Calculated properties

Task: estimate the rev-vdW-DF2 result for a bilayer of H-WSeTe (Se-W-Te from the bottom) on H-WSeTe (Te-W-Se from the bottom) in AbA AbA stacking (sites lettered from the bottom, anions in capitals) (remark: not checked against measurements; sensitive to the choice of valence shells).
Answer: energy relative to AbA BcB stacking 86.85 meV per unit cell and interlayer spacing between the facing atomic planes 3.771 Å

Q: What does rev-vdW-DF2 give for MoSSe bilayer halfway between AbA BcB and AbA CaC stacking, lower layer Se-Mo-S and upper layer S-Mo-Se from the bottom (at +4% biaxial strain, sites lettered from the bottom, anions in capitals) (remark: not checked against measurements; sensitive to the choice of valence shells)?
A: The energy relative to AbA BcB stacking is 19.93 meV per unit cell and the interlayer spacing between the facing atomic planes is 3.037 Å.

Q: What does optB86b-vdW give for a bilayer of H-WSTe (Te-W-S from the bottom) on H-WSTe (S-W-Te from the bottom) midway between AbA BcB and AbA CaC stacking (sites lettered from the bottom, anions in capitals) (remark: not checked against measurements; sensitive to the choice of valence shells)?
A: The energy relative to AbA BcB stacking is 14.62 meV per unit cell and the interlayer spacing between the facing atomic planes is 3.722 Å.

Task: estimate the r²SCAN+rVV10 result for WSSe bilayer halfway between AbA BcB and AbA CaC stacking, lower layer S-W-Se and upper layer Se-W-S from the bottom (at -2% biaxial strain, sites lettered from the bottom, anions in capitals) (remark: not checked against measurements).
Answer: energy relative to AbA BcB stacking 11.61 meV per unit cell and interlayer spacing between the facing atomic planes 3.454 Å